* NH₄Mo₅S₁₀·2NH₃(010) [Pm, #6]: r2SCAN+rVV10 surface energy 0.27 J/m²
* CuMg₄O₅(30-1) [C2/m, #12]: r2SCAN+U surface energy 0.84 J/m²
* Zn₃AsTe₂(012) [P1, #1]: r2SCAN+rVV10 surface energy 0.48 J/m²
* Cu₃TaSe₂S₂(110) [Cmm2, #35]: DFT (r2SCAN) surface energy 0.47 J/m²
* ordered TiCuGe₀.₅Si₀.₅(001) [P4/nmm, #129]: DFT (r2SCAN) surface energy 1.64 J/m²
* Bi₃OTe₃(12-31) [P6₃/m, #176]: r2SCAN+rVV10 surface energy 0.40 J/m²
* Si2ON2 [Ima2], (110) surface: DFT (r2SCAN) surface energy 2.26 J/m²
* Ni₃Ga₂GeSi₃(111) [Cmce, #64], spin-restricted: DFT (r2SCAN) (remark: perhaps lowered by a distortion) surface energy 1.08 J/m²
* MgSb₂S₄(101) [C2/m, #12]: DFT (r2SCAN) surface energy 0.16 J/m²
* Ba5Ga2 [Ibam], (211) surface: DFT (PBEsol) surface energy 0.36 J/m²
* ordered K₁.₅Na₁.₅Be₂ZnP₃(001) [C2/m, #12]: DFT (r2SCAN) (remark: may be polar) surface energy 1.09 J/m²
* Ca₂Eu(BO₃)₂(11-1) [C2/c, #15]: DFT (r2SCAN) surface energy 0.80 J/m²
* MoTeO6 [R-3], (10-11) surface: DFT (r2SCAN) (remark: may be polar) surface energy 1.01 J/m²
* MgGa₂SnAs₄(102) [I-42m, #121]: r2SCAN+rVV10 surface energy 0.79 J/m²
* ordered In₀.₅Ga₁.₅GeS(210) [C2, #5]: DFT (r2SCAN) surface energy 0.66 J/m²
* half-Heusler TiCoSn(100): DFT (r2SCAN) surface energy 1.53 J/m²